compound & theory & remark & result \\
\hline
dissociation of adsorbed cyclo[CH$_{2}$CH$_{2}$CH$_{2}$CH$_{2}$CH$_{2}$CH$_{2}$CH$_{2}$CH] into cyclo[CH$_{2}$CH$_{2}$CH$_{2}$CH$_{2}$CH$_{2}$CH$_{2}$CHCH]* and H* on Cu(111) & RPBE//rev-vdW-DF2 & - & activation barrier from the adsorbed reactant 0.52 eV \\
the reaction CHC(C)OH* → CHC(C)O* + H* on Ir(211) & RPBE//rev-vdW-DF2 & - & activation barrier from the adsorbed reactant 0.73 eV \\
splitting of CH$_{3}$C(O)$_{2}$CC(CH$_{2}$)O* into co-products CH$_{3}$C(O)O* and CH$_{2}$C(C)O* on the (111) face of molybdenum & RPBE//rev-vdW-DF2 & - & activation barrier from the adsorbed reactant 0.38 eV \\
cyclo[CCCHCHCH]* → CCHCHCHC* on the Si-terminated (10$\bar{1}$2) slab of TaSi$_{2}$ & rev-vdW-DF2 & this method missed its lab check; the surface itself rearranges & activation barrier from the adsorbed reactant 1.15 eV \\
the reaction Mo(CO)4* → Mo(CO)3* + CO* on Si-terminated Mo5Si3(110) & optB88-vdW//rev-vdW-DF2 & the same calculation in rev-vdW-DF2 missed its lab check & activation barrier from the adsorbed reactant 0.10 eV \\
splitting of CCHCCHC* into co-products CCHC* and CHC* on the (0001) face of cobalt & optB88-vdW//rev-vdW-DF2 & the same calculation in rev-vdW-DF2 missed its lab check; the barrier may be too low, as DFT didn't follow the whole path & activation barrier from the adsorbed reactant 1.25 eV \\
the reaction MoH(Cp)* → MoH* + (Cp)* on Si-terminated Mo3Si(110) & rev-vdW-DF2 & this method missed its lab check & activation barrier from the adsorbed reactant 2.41 eV \\
elementary step CH$_{2}$NH* + * → CHNH* + H* on Ni(111) & optB88-vdW//rev-vdW-DF2 & the same calculation in rev-vdW-DF2 missed its lab check & activation barrier from the adsorbed reactant 0.31 eV; energy of the transition state relative to the gas-phase reactant -0.93 eV \\